First-principles data

With r2SCAN on HSE06 geometries, we obtain for Mg_Zr–Hf_Zr in monoclinic ZrO2 (space group P2_1/c) (charge -1, spin 1/2, about C1 symmetry, nucleus: Zr with 7 O at 2.03 to 2.25 Å, 2.2 Å from the atom with the most spin) (remark: this charge is never the stable one; the isotropic part lacks core polarization; in a test radical the isotropic part was over 25% off the all-electron value) a ⁹¹Zr anisotropic hyperfine coupling constant b (A∥ = a + 2b) of 0.63 MHz. With PBEsol on HSE06 geometries, we obtain for La_Zr–La_Zr in ZrHfO4 (space group Pc) (polar orthorhombic phase, Hf and Zr in alternate (001) planes, charge -1, spin 1/2, about C1 symmetry, nucleus: Zr with 7 O at 2.02 to 2.28 Å, 2.12 Å from the atom with the most spin) (remark: this charge is never the stable one; the isotropic part lacks core polarization) a ⁹¹Zr anisotropic hyperfine coupling constant b (A∥ = a + 2b) of -0.79 MHz.